Compound	Symmetry	System	Theory	Result
TiGaSi	Cmcm	-	GGA-PBEsol	wavenumber of the lowest-lying optical phonon at the Brillouin zone centre (negative if imaginary) 108.2 cm^-1; electron-phonon coupling constant λ 0.347; 300 K electron mean free path 7.909 nm
ScAgCuIn	F-43m	+2% biaxial strain in the (001) plane, other dimensions held	PET-OMat-S (machine-learned potential)	wavenumber of the lowest-lying optical phonon at the Brillouin zone centre (negative if imaginary) 88.03 cm^-1
ScIrRhGa	F-43m	-	r²SCAN	wavenumber of the lowest-lying optical phonon at the Brillouin zone centre (negative if imaginary) 162.5 cm^-1
Pt4BP	P4/mmm	-	GGA-PBEsol	wavenumber of the lowest-lying optical phonon at the Brillouin zone centre (negative if imaginary) 27.43 cm^-1